Computed values

TlCu3Ga4O12 [C2/m] by r²SCAN => formation enthalpy -1.32 eV per atom